Computed values

formula; symmetry; case; functional; remark; result
1T-HfS2; P-3m1; interstitial F; hybrid DFT (HSE06); "a lower state may be missing; this method missed its lab check"; "transition level (+/−) above E_v 0.63 eV; transition level (+/−) below E_c 1.20 eV"
O_i defect in amorphous In-Ga oxide, cation ratio In:Ga = 3:1; -; at a site where it rests at charge 0 as a peroxide ion, with O bonded to In at 2.12 Å, In at 2.13 Å, In at 2.63 Å, and O bonded to In at 2.16 Å, In at 2.41 Å, In at 2.54 Å; hybrid DFT (HSE06); "a learned potential made the glass; not checked against measurements, and a related check on crystals missed; one site in one model"; transition level (0/2−) above E_v 1.70 eV
vacancy of As beside a vacancy of As in free-standing monolayer arsenene (buckled honeycomb); -; -; r²SCAN+rVV10; "a lower state was found; such values missed their lab check"; "acceptor level (0/−) above E_v 1.67 eV; acceptor level (0/−) below E_c 0.25 eV; vacuum-aligned ε(0/-1) -4.00 eV"
Fe on W's site beside a vacancy of Se in free-standing monolayer 2H-WSe2; -; -; dielectric-dependent range-separated hybrid r²SCAN; such values missed their lab check; "double acceptor level (−/2−) above E_v 2.41 eV; double acceptor level (−/2−) below E_c 0.17 eV; vacuum-aligned ε(-1/-2) -3.36 eV"